CaIrPdSi2 (space group I-4m2)
functional: r2SCAN
ΔEf: -0.88 eV per atom

BaPt (space group P63/mmc, hexagonal)
functional: r²SCAN+rVV10
ΔEf: -0.85 eV per atom

BaIrAl (space group P4/nmm), no spin
functional: r2SCAN
ΔEf: -0.61 eV per atom

CeCo2As2 (space group I4/mmm)
functional: r2SCAN
ΔEf: -0.74 eV per atom

Cu2Al2SeS3 (space group C2, monoclinic)
functional: r²SCAN+rVV10
ΔEf: -0.91 eV per atom

Zr2Ru3Sb2 (space group R3m, rhombohedral)
functional: r²SCAN+rVV10
ΔEf: -0.70 eV per atom

LaSn2O3I (space group Pmma)
functional: r²SCAN+rVV10
ΔEf: -2.08 eV per atom

beta-MoSi2 (space group P6222, hexagonal)
functional: LDA
ΔEf: -0.56 eV per atom
experiment: MoSi2 (I4/mmm): formation enthalpy -131.4 kJ/mol (298 K)

ScNi4Al8 (space group I4/mmm, tetragonal)
functional: r2SCAN
ΔEf: -0.61 eV per atom

CoSn2Ge (space group Cmce)
functional: r2SCAN
ΔEf: 0.10 eV per atom

NiThN2 (space group Cmcm, orthorhombic)
functional: r2SCAN
ΔEf: -1.04 eV per atom

TlCu3O2 (space group R-3m)
functional: r²SCAN+rVV10
ΔEf: -0.51 eV per atom

Zr4Ir4Sb4O (space group Cmm2, orthorhombic), spin-restricted
functional: r2SCAN
ΔEf: -1.08 eV per atom

Rh6InGe4 (space group P-6m2, hexagonal)
functional: PBE
ΔEf: -0.47 eV per atom

antiperovskite Sc3PbB
functional: r²SCAN+rVV10
ΔEf: -0.64 eV per atom

LuAuBi (space group F-43m, cubic)
functional: r²SCAN+rVV10
ΔEf: -0.55 eV per atom